* chalcopyrite SnBeAs2, (116) face: r²SCAN specific surface energy 0.9 J m⁻²
* Pd3LaH6 (space group R3, no. 146), (10-11) face: r2SCAN+rVV10 specific surface energy 0.9 J m⁻²
* BiMg2O6P (space group Pnma, no. 62), (301) face: r²SCAN specific surface energy 0.9 J m⁻²
* SrCaSn (space group Pnma), (201) surface: r2SCAN+rVV10 specific surface energy 0.8 J m⁻²
* Tm3InN (space group Pm-3m), (100) surface: r²SCAN specific surface energy 1.3 J m⁻²
* W7Ti (space group R-3m, no. 166), (10-11) face: r2SCAN+rVV10 specific surface energy 4.1 J m⁻²
* W4Sr7O19 (space group C2/m, no. 12), (20-1) face: r2SCAN+rVV10 specific surface energy 0.9 J m⁻²
* Bi2O2Te (space group I4/mmm, no. 139), (112) face: r²SCAN specific surface energy 0.4 J m⁻²
* Co8TaZr3 (space group R3m, no. 160), (02-21) face: r²SCAN specific surface energy 2.5 J m⁻²
* LiB6 (space group Pm-3m, no. 221), (100) face: r²SCAN specific surface energy 1.2 J m⁻²
* Ga5Mn2Sc (space group I4/mmm, no. 139), (112) face: r²SCAN specific surface energy 1.2 J m⁻²
* Mn3LiO6 (space group C2/c, no. 15), (310) face: r²SCAN (remark: may be polar) specific surface energy 1.1 J m⁻²
* Hg2Yb (space group P6/mmm, no. 191), (21-32) face: r²SCAN specific surface energy 0.8 J m⁻²
* spinel MgRh2O4 (space group Fd-3m), (100) surface: r²SCAN (remark: may be polar) specific surface energy 1.9 J m⁻²
* Cu5Pt7 (space group Pmm2, no. 25), (010) face: r2SCAN+rVV10 specific surface energy 2.1 J m⁻²
* SnAg4Se4 (space group Cmcm, no. 63), (311) face: r2SCAN+rVV10 specific surface energy 0.4 J m⁻²